First-principles data

According to RPBE, CoSO₄ [Cmcm] (+2.4% biaxial strain in the (100) plane) has a net magnetic moment μ of 0.50 μB/atom.
At the vdW-DF-C09 level, TiVO₄ [I4̄m2] (started as Imm2) shows a net magnetic moment μ of 0.15 μB/atom.
At the r²SCAN level, Sr₂FeNbO₆ [P4/mmm] (remark: not the ground state) shows a net magnetic moment μ of 0.48 μB/atom.
At the GGA-PBEsol level, a two-dimensional structure of AgCrP₂Se₆ (+3.6% uniaxial strain in its plane, at right angles to a shortest lattice vector, other dimensions held) shows a net magnetic moment μ of 0.30 μB/atom.
According to GGA-PBEsol, MnPtNi₂ [R3̄m] (remark: not the ground state) has a net magnetic moment μ of 1.02 μB/atom.
At the AM05 level, Ag₃Fe [Fm3̄m] shows a net magnetic moment μ of 0.75 μB/atom.
At the rSCAN level, beta-CrPO₄ (remark: not the ground state) shows a net magnetic moment μ of 0.50 μB/atom.
According to SCAN, SrFe₂OS₂ [Pmmn] has a net magnetic moment μ of 1.33 μB/atom.
According to GGA-PBEsol, TaCrN₂ [P3m1] (spins alternating (10-11) planes) has a net magnetic moment μ of 0.00 μB/atom.
According to WC, MnSn2 [I4/mcm] (-2.25% biaxial strain in the (100) plane) has a net magnetic moment μ of 0.65 μB/atom.
At the PBE+U level, Cs₂Ni₃ZrF₁₂ [R3̄m] shows a net magnetic moment μ of 0.11 μB/atom.
According to GGA-PBE, CaLu₂Co₃Ga₈ [Immm] has a net magnetic moment μ of 0.00 μB/atom.
At the rev-vdW-DF2 level, ordered FeSe₀.₅Te₀.₅ [P4mm] (-3.6% biaxial strain in the (001) plane) shows a net magnetic moment μ of 0.93 μB/atom.
At the r²SCAN level, Pt2MnGa [Fm-3m] shows a net magnetic moment μ of 1.07 μB/atom.
At the optB88-vdW level, AsVSe₄ [P6̄m2] (on the lattice of SbVSe4) shows a net magnetic moment μ of 0.17 μB/atom.
At the vdW-DF-C09 level, FeIr₂Ni [P4/mmm] (remark: not the ground state) shows a net magnetic moment μ of 0.84 μB/atom.